Simulation summary

Compound; Space group; System; Method; Result; experiment
LiBiS2; R-3m, rhombohedral; temperature: 300, bands: hse06, carriers: holes, doping: 19; AMSET without the carriers' screening of phonons (r2SCAN's bands fitted to HSE06's, with spin-orbit coupling); "μ_h (AMSET, 300 K) 16 cm2/V·s; hole mobility μ_h at 300 K along the second-highest-mobility axis (AMSET) 9 cm2/V·s; polar optical phonon (POP) fraction of intrinsic hole scattering at 300 K 95 %; intrinsic hole–polar-phonon scattering rate at 300 K 115.9 per ps; AMSET carrier mobility at a p-type doping level of 10¹⁹ cm⁻³ and T = 300 K 14 cm2/V·s; AMSET electrical conductivity at 300 K for a hole concentration of 10¹⁹ cm⁻³ 23 S/cm"; -
Li4Sr3Si2N6; C2/m, monoclinic; -; r2SCAN; total magnetic moment per atom 0.00 μB/atom; -
KSrRhH6; F-43m, cubic; -; r2SCAN+rVV10; "maximum Brillouin figure of merit n⁷p²/(ρv) 111 10⁻⁹ m² s/kg; mean refractive index change per unit pressure 12.45 10⁻³ per GPa; highest photoelastic stress coefficient 5.88 per TPa; highest AO figure of merit for longitudinal acoustic waves 5.43 10⁻¹⁵ s³/kg"; -
BaAgPb; P-6m2, hexagonal; -; phonons alone in r2SCAN, at 300 K; electron mean free path λ at 300 K (r2SCAN) 10.7 nm; -
Rh2AlSi; Fm-3m, cubic; -; PBE; formation energy -0.79 eV/atom; -
LuCoC2; Amm2; -; r2SCAN+rVV10; "largest principal plasma frequency 3.29 eV; largest minus smallest principal plasma frequency 1.20 eV"; -
Cs2B2S3O13; P21/c; -; r2SCAN+rVV10; total magnetic moment per atom 0.00 μB/atom; -
HfTiS4; P-3m1, trigonal; -; HSE06; calculated minimum direct band gap 1.37 eV; -
CsYI3; P63/mmc; -; r2SCAN+rVV10; total magnetic moment per atom 0.00 μB/atom; -
CaNiPH; P4/nmm, tetragonal; -; PBEsol; intrinsic resistivity at 300 K 28.7 μΩ-cm; -
SrMg2Pt3; P6/mmm; -; PBEsol; "frequency of the lowest Γ-point optical mode -40 1/cm; highest Γ-point phonon frequency without LO–TO splitting 356 1/cm"; -
LiBH4 (lithium tetrahydroborate); P2_13, cubic; -; rev-vdW-DF2; total magnetic moment per atom 0.00 μB/atom; -
BiTaOF6; P2_1, monoclinic; -; r2SCAN; average volume per atom 15.8 Å³ per atom; -
Zr2CoH5; P4/ncc, tetragonal; -; r2SCAN; "ρ 6.10 g/cm3; E_hull (compound itself excluded from the hull) 43 meV per atom; cohesive energy 3.94 eV/atom; DOS at the Fermi level 0.21 per eV per atom"; -
orthorhombic tin(II) selenide; Pnma, orthorhombic; -; rev-vdW-DF2; formation energy -0.47 eV/atom; formation enthalpy = -21.5 kcal/mol, or -0.466 eV/atom (298 K)
rock-salt scandium mononitride; Fm-3m, cubic; -; r2SCAN+rVV10; m_e* 0.24 mₑ; -
RbBF4; I-42m; -; r2SCAN; clamped-ion dielectric permittivity ε(∞) 1.73; -
Sn4As3; R-3m, rhombohedral; -; phonons alone in r2SCAN, at 300 K; electron mean free path λ at 300 K (r2SCAN) 8.6 nm; -
RbCrSCl; P4/nmm, tetragonal; -; HSE06; calculated minimum direct band gap 2.10 eV; -
AgIF4; I4/mcm, tetragonal; -; r2SCAN+rVV10; total magnetic moment per atom 0.00 μB/atom; -
Ca5Ga2As6; Pbam, orthorhombic; -; r2SCAN; formation energy -1.13 eV/atom; -
TlAu2Te2; I4/mmm, tetragonal; -; r2SCAN; "ρ 10.27 g/cm3; E_hull (compound itself excluded from the hull) 144 meV per atom; cohesive energy 2.75 eV/atom; DOS at the Fermi level 0.43 per eV per atom"; -
AlSbO4 (aluminium antimonate); I-4, tetragonal; -; r2SCAN+rVV10; calculated bandgap 3.83 eV; -
Hf6AlPb2; P-62m; -; r2SCAN+rVV10; calculated bandgap 0.00 eV; -